With derived from the study of a defect (r2SCAN, against HSE06's band edges), and from the study of self-trapping (r2SCAN, with the carrier's self-interaction removed), we obtain for Be1 O7 Si3 (Aem2, orthorhombic) a cost of replacing a hole by a proton of -1.15 eV.
With derived from the study of a defect (r2SCAN, against HSE06's band edges), and from the study of self-trapping (r2SCAN, with the carrier's self-interaction removed), we obtain for Y3TaO7 (C2221) a cost of replacing a hole by a proton of -1.14 eV.